Calculated properties

* melt-quenched amorphous InGaZnO$_4$ (quench rate 270 K/ps), O atom (bonded to 2 Ga and 2 Zn; 3.63 Å from the defect) at an O vacancy (charge 0; the missing O was bonded to 1 In and 2 Zn; nearest metals Zn at 1.7 Å, Zn at 1.7 Å, In at 2.5 Å, Ga at 3.6 Å and Zn at 3.6 Å): r²SCAN (remark: such values missed their lab check; a learned potential made the glass; the sign means little, as η is near 1) NQCC C_Q for ¹⁷O 3.89 MHz, EFG asymmetry parameter η 0.94